Computed values

otherwise bare Si(001)-(2×1), reaction SiHCl* → SiCl* + H* (decomposition of an adsorbed fragment; the group's H moves to a surface Si atom that is two bonds from its site) bridging the two atoms of one dimer (Si and Si), periodic surface cell, 2.36 nm²
functional: r2SCAN+rVV10
remark: the path was followed in a higher electronic state
length of the new H-Si bond in the product: 1.49 Å

amorphous HfO2 with 6.7 OH per nm², (cyclopentadienyl)tris(dimethylamido)hafnium adsorbed on a full inhibitor layer of 1,3-dimethylimidazol-2-ylidene (bound by IMe + H* → C5H9N2*; 0.8 per nm²), 1.19 nm² cell
functional: transition-state theory on ωB97M-V//r2SCAN+rVV10
remark: not checked against measurements; it binds more strongly between the inhibitors; one patch of a glass that a learned potential made; with estimated vibrations
Arrhenius activation energy of molecular desorption (250 °C): 1.38 eV
log10 of the rate constant of molecular desorption in s⁻¹ (150 °C): 7.7
log10 of the rate constant of molecular desorption in s⁻¹ (250 °C): 10.8
log10 of the rate constant of molecular desorption in s⁻¹ (350 °C): 13.0